{"formula": "In3P2As", "sg": "P-4m2", "xc": "r2SCAN", "formation energy from the elements [eV/atom]": -0.4}